r2SCAN+rVV10 gives AlBS3 in #36 (at 600 K) a 50% thermal conductivity accumulation frequency of 82 cm-1 and a 90% thermal conductivity accumulation frequency of 225 cm-1. HSE06 + spin-orbit coupling predicts that p-type carriers in CdZn4Te4Se in #44 has a Seebeck coefficient at 900 K and a carrier concentration of 1e+18 cm⁻³ of 612 μV/K, a Seebeck coefficient at 900 K and a carrier concentration of 1e+19 cm⁻³ of 415 μV/K, a Seebeck coefficient at 900 K and a carrier concentration of 1e+20 cm⁻³ of 226 μV/K and a Seebeck coefficient at 900 K and a carrier concentration of 1e+21 cm⁻³ of 83 μV/K. DFT-r2SCAN gives niobium dioxide (NbO2) in #12 a Nb RMS displacement per axis at 298 K of 0.062 Å and an O RMS displacement per axis at 298 K of 0.085 Å. r2SCAN+U gives Co3Sb4O6F6 in R3 (at 300 K) a median free path ℓ of the phonons that carry heat of 6.3 nm, a thermal-conductivity-weighted median phonon group velocity of 1.9 km s⁻¹ and a median lifetime of heat-carrying phonons of 3.7 ps. r2SCAN+rVV10 gives guanidinium tribromocadmate (CdCN3H6Br3) in #15 a distance to the convex hull of 20 meV/atom, an E_coh per atom of 3.55 eV per atom and a mass density of 3.28 g/cm3. HSE06 + spin-orbit coupling predicts that Na2PdSe2 in Cmc21 has an intrinsic σ/τ at 900 K of 0.0011 ×10¹⁸ per Ω m s. DFT-r2SCAN predicts that ordered ZnSe0.25S0.75 in #215 has a fixed-lattice el-ph contribution to dE_g/dT at 300 K of -0.37 meV/K, a band gap ZPR at fixed lattice parameters of -92 meV and an explicit electron-phonon contribution to the Eg shift at 300 K (zero-point plus thermal) of -166 meV. DFT-r2SCAN predicts that gudmundite (FeSbS) has a strongest IR peak position of 348 cm-1, a band strength A of the most intense IR absorption of 645 km/mol, a total integrated IR intensity of 2590 km/mol and a highest polar longitudinal optical phonon frequency of 444 cm-1. DFT-r2SCAN predicts that Sr2GaNbO6 in I4/m has a strongest IR peak position of 238 cm-1, a band strength A of the most intense IR absorption of 3296 km/mol, a total integrated IR intensity of 11531 km/mol and a highest polar longitudinal optical phonon frequency of 759 cm-1. r2SCAN+rVV10 predicts that HgCd2Se3 in Cc (at 300 K) has a median free path ℓ of the phonons that carry heat of 7.3 nm, a thermal-conductivity-weighted median phonon group velocity of 1.4 km s⁻¹ and a median lifetime of heat-carrying phonons of 6.2 ps. DFT-r2SCAN predicts that SrIrP in #198 has an energy below which phonons contribute half of the electrical resistivity at 77 K of 11 meV. DFT-r2SCAN predicts that brannerite-type magnesium metavanadate has a phonon frequency ω of the mode with the highest Raman intensity of 962 cm-1, a percentage share of the strongest Raman line in the spectrum's area of 26, a scattering efficiency of the strongest Raman line of 960 ×10⁻⁹ per cm per sr, a total Raman scattering efficiency of 3700 ×10⁻⁹ per cm per sr and a ⟨ε∞⟩ of 4.67.